YSc5C2 [C2/m]
functional: r²SCAN-L
density of states within about 0.4 eV of the Fermi level: 1.036 states/eV per atom

rhombohedral Co2Sb3 [R-3c], neutral point defect N_i, 30-atom cell
functional: r2SCAN
remark: doubtful: the average over energy may be far from the value at the Fermi level itself, and can even change the other way
density of states within about 0.4 eV of the Fermi level: 0.601 states/eV per atom

BaAu3Ga2 [P6/mmm], neutral Au vacancy, 36-atom cell
functional: r²SCAN+SOC
density of states within about 0.4 eV of the Fermi level: 0.426 states/eV per atom

hexagonal BaFe2Al9 [P6/mmm], point defect Mn_Fe, 1 in 4
functional: LAK
density of states within about 0.4 eV of the Fermi level: 0.347 states/eV per atom
spin polarisation near the Fermi level: -41.09 %
net spin moment of the cell: 4.582 μB
largest spin moment on one atom: 2.624 μB

tetragonal Ir2Rh9Co [P4/mmm]
functional: r2SCAN
remark: not the ground state
density of states within about 0.4 eV of the Fermi level: 1.152 states/eV per atom
spin polarisation near the Fermi level: 1.72 %
largest spin moment on one atom: 2.189 μB

orthorhombic NbMoSSe3 [Pmm2], neutral point defect Mo_Nb (next to 6 Se), 24-atom cell
functional: HSE06+D3(BJ)
density of states within about 0.4 eV of the Fermi level: 0.314 states/eV per atom

monoclinic Ag4Au4Ga2Sb [C2/m]
functional: PBEsol
remark: doubtful: the k-mesh, or the interpolation on it, may be too coarse
density of states within about 0.4 eV of the Fermi level: 0.296 states/eV per atom

rhombohedral Ti3Nb2Al2C3 [R-3m], neutral point defect Vac_Ti (6-fold site), 40-atom cell
functional: r²SCAN+SOC
density of states within about 0.4 eV of the Fermi level: 0.315 states/eV per atom

TiTa3Nb2C3 [P3m1]
functional: r2SCAN
density of states within about 0.4 eV of the Fermi level: 0.457 states/eV per atom

tetragonal RhPt6Au [P4/mmm], point defect Hg_Au, 1 in 4
functional: PBEsol
density of states within about 0.4 eV of the Fermi level: 1.419 states/eV per atom

monoclinic Sr4PdAu3Zn4 [Pm]
functional: r2SCAN
density of states within about 0.4 eV of the Fermi level: 0.528 states/eV per atom
shear modulus (Hill average): 19.44 GPa
Young's modulus (Hill average): 52.11 GPa
energy of mixing from SrPdZn and SrAuZn in the Pnma structure: 2.780 meV/atom
Poisson's ratio (Hill average): 0.341
longitudinal speed of sound in a polycrystal: 3.213 km/s

trigonal Y3IrPd2Al3 [P31m]
functional: r²SCAN-L
density of states within about 0.4 eV of the Fermi level: 0.695 states/eV per atom

tetragonal ordered Hf2Sn0.5Ge0.5 [P4/mcc], point defect Al_Ge, 12.5% Al
functional: r2SCAN
density of states within about 0.4 eV of the Fermi level: 0.448 states/eV per atom

tetragonal Co2HfSi2 [I4/mmm], point defect Ag_Co, 1 in 10
functional: r2SCAN
density of states within about 0.4 eV of the Fermi level: 0.530 states/eV per atom

hexagonal RhZn2Ga [P6_3/mmc], neutral point defect C_i, 32-atom cell
functional: PBEsol
density of states within about 0.4 eV of the Fermi level: 0.295 states/eV per atom

CaHf2Ir2 [I4/mmm], Zr substituting for Hf, 1 in 10
functional: LDA
density of states within about 0.4 eV of the Fermi level: 0.609 states/eV per atom